DFT results

Formula & Symmetry & Case & Theory & Remark & Result \\
\hline
SnZnO$_{3}$ & C2/m, No. 12 & - & DFT-PBEsol & - & bulk elastic modulus 122 GPa \\
CrMoSi$_{2}$ (001) & P2$_{1}$, No. 4 & 9.4 Å film & DFT (LDA) & - & vacuum work function 4.4 eV \\
GaAgCa$_{2}$ (010) & Amm2, No. 38 & 4.1 Å film & DFT-PBE & - & density of states N(E) averaged over approximately E$_{F}$ ± 0.2 eV 0.746 states/eV per atom \\
RuNiCo (010) & Imm2, No. 44 & 8.8 Å film & DFT-PBEsol & - & average nearest-neighbour interatomic distance 2.434 Å; geometric slab thickness excluding atomic radii 7.008 Å; separation of the closest pair of atoms 2.394 Å \\
GaCaGeH (11$\bar{2}$0) & P3m1, No. 156 & 10.4 Å film & PBE0@PBE & - & IP 4.6 eV \\
ZnHgCdSe$_{3}$ (11$\bar{2}$0) & P3m1, No. 156 & 4.2 Å film & DFT-PBE & - & electron affinity (EA) 3.9 eV \\
tetragonal WSi2 & I4/mmm & (100) surface, 4.8 Å film & DFT-PBE & - & average nearest-neighbour interatomic distance 2.559 Å; geometric slab thickness excluding atomic radii 3.173 Å; separation of the closest pair of atoms 2.546 Å \\
Sn$_{2}$Ge$_{3}$ (100) & C2/m, No. 12 & 18.7 Å film, hydrogen-capped & vdW-DF-C09 & doubtful: it includes the strain energy of another functional's geometry & γ (relative to bulk and molecular H$_{2}$) 0.443 J/m2 \\